Calculated properties

ωB97M-V/SMD//B3LYP-D4 run on Si(NHSiH3)(NH2)2-NH2 + H2O reaction in aqueous solution (Si–N cleavage, silicon nitride cluster model), in neat water with 3 additional explicit waters, associative route (remark: this method missed its lab check) finished: ΔG of the second intermediate vs. separated reactants (adduct, 25 °C) = -4.9 kJ mol⁻¹, G_rel(TS2) at 25 °C (Si–N bond rupture, isolated reactants = 0) = -3.2 kJ mol⁻¹
r2SCAN-D4/SMD//B3LYP-D4 run on the aqueous cleavage of the Si-O bond of Si-OH at a corner of the cage Si4O6, whose other corners bear H (a cluster model of SiO2) by water (helped by H3PO4), 3 further explicit waters, etchant at 1 mol/L, associative path (remark: this method missed its lab check; a structure keeps a stray imaginary mode) finished: ΔG of the second intermediate vs. separated reactants (adduct, 25 °C) = 48.2 kJ mol⁻¹